Simulation summary

r²SCAN gives an O vacancy holding one H in amorphous Sn-Zn oxide (Sn:Zn = 1:2) (charge 0, with H bonded to Sn at 1.79 Å, Zn at 1.88 Å, and 2.52 Å from the nearest O) (remark: a learned potential made the glass) a Bader charge on H of -0.46 e.